DFT results

| Crystal | Space group | System | Theory | Remark | Result |
|---|---|---|---|---|---|
| Mg5In4Al | P4/mmm | (101) surface, 9.4 Å film | HSE | doubtful | D(E) averaged from about 0.2 eV below to about 0.2 eV above E_F 0.411 states/eV per atom |
| RuSbP | Pmn21 | - | r²SCAN | doubtful: the gap is so narrow that the bands may be inverted | m_h* (harmonic average over directions) 0.746 m_e |
| NiAu4Cu5 | P4/mmm | (101)-oriented surface, d_slab = 11.0 Å | HSE | - | work function 4.77 eV |
| dhcp aluminium | - | neutral lattice vacancy (Vac_Al) (site 1 of 2), 36-atom simulation cell, with respect to the elemental phases | CHGNet 0.3.0 (machine-learned potential) | - | E_form 0.17 eV |
| GdRhSi | Pnma | - | SevenNet-l3i5 (machine-learned potential) | - | shear modulus (VRH average) 40.19 GPa; VRH Young's modulus 108.3 GPa; ν (Hill average) 0.348; longitudinal wave velocity of the polycrystalline aggregate 4.474 km/s; polycrystalline transverse sound velocity 2.163 km/s; elastic-constant Debye temperature T_D 273.3 K |
| theta-Al2Cu | - | aluminum-site zirconium (Zr_Al), with 3.12% zirconium | r²SCAN | - | lattice parameter a 5.990 angstrom; c lattice constant 4.872 angstrom; volumetric strain based on volume per atom 1.183 % |
| Rh2Pd13 | P-1 | - | SevenNet-l3i5 (machine-learned potential) | - | shear modulus (VRH average) 56.55 GPa; VRH Young's modulus 153.1 GPa; ν (Hill average) 0.354; longitudinal wave velocity of the polycrystalline aggregate 4.655 km/s; polycrystalline transverse sound velocity 2.216 km/s; elastic-constant Debye temperature T_D 299.1 K |
| Pd2NiAu3Sn6 | C2/m | (110)-oriented surface, d_slab = 4.0 Å | GGA-PBEsol | - | D(E) averaged from about 0.2 eV below to about 0.2 eV above E_F 0.469 states/eV per atom |
| AgAuCuSn | P21/m | - | GGA-PBEsol | without LO-TO splitting | top zone-centre optical mode 170 cm⁻¹ |
| SrInAlTe4 | - | slab cut parallel to the (100) plane, thickness: approx. 12 Å, indexing: ordered cell | r²SCAN | - | ionisation energy 5.84 eV |
| Sc4AuZnGa2 | R-3m | neutral Ga vacancy, 32-atom cell, from the pure elements | optB88-vdW | doubtful: it includes the strain energy of another functional's geometry | E_form 1.86 eV |
| Zn3Se2Te | P3m1 | selenium-site bismuth (Bi_Se) (site 1 of 4), 1 out of 16 | r²SCAN | doubtful: the moment doesn't fit the electron count, so bands are partly filled on this k-mesh | net μ_spin per cell 0.796 Bohr magnetons; highest spin moment of any atom 0.213 Bohr magnetons |